When ordered ScTe0.75Se0.25 [Cmmm] is calculated with r²SCAN+rVV10 (remark: metallic, and in good metals electrons carry most of the heat), the average sound velocity v_m is 2.66 km s⁻¹, the maximum speed of sound in any direction is 5.53 km s⁻¹, the lowest elastic wave velocity along any direction is 1.73 km s⁻¹, the longitudinal acoustic impedance of the polycrystalline aggregate is 25.8 MRayl and the Cahill–Watson–Pohl κ_L,min at T = 300 K is 0.60 W/(m·K).
We ran r²SCAN+rVV10 on SrAg3As2 [C2/m] (remark: metallic, and in good metals electrons carry most of the heat) and found that its average sound velocity v_m is 2.09 km s⁻¹, its maximum speed of sound in any direction is 4.26 km s⁻¹, its lowest elastic wave velocity along any direction is 1.56 km s⁻¹, its longitudinal acoustic impedance of the polycrystalline aggregate is 27.7 MRayl and its Cahill–Watson–Pohl κ_L,min at T = 300 K is 0.52 W/(m·K).
We ran DFT-r2SCAN on Sc5Si4 [Pnma] (remark: metallic, and in good metals electrons carry most of the heat) and found that its average sound velocity v_m is 4.61 km s⁻¹, its maximum speed of sound in any direction is 7.58 km s⁻¹, its lowest elastic wave velocity along any direction is 3.57 km s⁻¹, its longitudinal acoustic impedance of the polycrystalline aggregate is 23.6 MRayl and its Cahill–Watson–Pohl κ_L,min at T = 300 K is 1.02 W/(m·K).
When CdWN2 [P63mc] is calculated with r²SCAN+rVV10 (remark: metallic, and in good metals electrons carry most of the heat), the average sound velocity v_m is 3.13 km s⁻¹, the maximum speed of sound in any direction is 6.29 km s⁻¹, the lowest elastic wave velocity along any direction is 1.95 km s⁻¹, the longitudinal acoustic impedance of the polycrystalline aggregate is 62.1 MRayl and the Cahill–Watson–Pohl κ_L,min at T = 300 K is 1.05 W/(m·K).
We ran r²SCAN+rVV10 on Ba2Sc2O5 [Pbam] and found that its average sound velocity v_m is 3.59 km s⁻¹, its maximum speed of sound in any direction is 6.18 km s⁻¹, its lowest elastic wave velocity along any direction is 2.41 km s⁻¹, its longitudinal acoustic impedance of the polycrystalline aggregate is 31.3 MRayl and its Cahill–Watson–Pohl κ_L,min at T = 300 K is 0.97 W/(m·K).
We ran r²SCAN+rVV10 on Cs6MgO4 [P6_3mc] and found that its average sound velocity v_m is 1.21 km s⁻¹, its maximum speed of sound in any direction is 3.40 km s⁻¹, its lowest elastic wave velocity along any direction is 0.76 km s⁻¹, its longitudinal acoustic impedance of the polycrystalline aggregate is 13.7 MRayl and its Cahill–Watson–Pohl κ_L,min at T = 300 K is 0.31 W/(m·K).
When La8YSc7O24 [P-1] is calculated with DFT-r2SCAN, the average sound velocity v_m is 4.18 km s⁻¹, the maximum speed of sound in any direction is 7.01 km s⁻¹, the lowest elastic wave velocity along any direction is 3.55 km s⁻¹, the longitudinal acoustic impedance of the polycrystalline aggregate is 39.8 MRayl and the Cahill–Watson–Pohl κ_L,min at T = 300 K is 1.16 W/(m·K).